DFT results

DFT (r2SCAN) run on Be solute atom at the [1-10]-axis Σ3 symmetric tilt CSL boundary on the (112) plane of bcc Mo, most stable site, one solute atom per 0.73 nm² finished: shortest Be-Mo distance from the solute = 2.60 Å, Bader charge of the Be solute = 0.66 e, Voronoi volume of the Be solute = 15.3 Å³